First-principles data

r²SCAN run on Mg3Cs3BrCl8 (No. 8) finished: conduction-band effective mass = 0.42 mₑ
GGA-PBE run on In3AlCd2O8 (No. 166) finished: conduction-band effective mass = 0.18 mₑ
r²SCAN+D3(BJ) run on SnC2SiO8 (No. 44) finished: conduction-band effective mass = 0.43 mₑ
rVV10 run on Sc3GaIn2N6 (No. 157) finished: conduction-band effective mass = 0.19 mₑ
GGA-PBE run on ZrHfSi2O8 (No. 119) finished: conduction-band effective mass = 2.03 mₑ
GGA-PBE run on NaLi3C2O6 (C2/m) finished: conduction-band effective mass = 0.81 mₑ
GGA-PBEsol run on Sc2InAl3N6 (P31m) finished: conduction-band effective mass = 0.34 mₑ
r²SCAN run on Ni2RbCsCl6 (No. 187) (remark: doubtful) finished: conduction-band effective mass = 4.42 mₑ
GGA-PBEsol run on Bi2Se2IBr (Pmn21) finished: conduction-band effective mass = 0.27 mₑ
r²SCAN+D3(BJ)-ATM run on Ti3F6Br4Cl2 (C2/m) (remark: doubtful) finished: conduction-band effective mass = 1.50 mₑ
GGA-PBEsol run on HfGeSn4N8 (No. 6) finished: conduction-band effective mass = 0.17 mₑ
GGA-PBEsol run on PtS2 (platinum(IV) sulfide) (No. 164), freestanding sheet, 4 monolayers finished: conduction-band effective mass = 0.37 mₑ